Calculated properties

Within r2SCAN, TiTaAgAl [Pmmm] (on the lattice of TiTaRuAl) is found to have a theoretical band gap of 0.00 eV. Zr8AgAuIn2 [C2/m] was studied in HSE06, where its volume equals 21.8 Å³/atom. ZrNb4 [R-3m] was studied in r2SCAN, where its volume equals 18.9 Å³/atom. Within r2SCAN, LiBS2 [I-42d] is found to have a volume of 14.8 Å³/atom.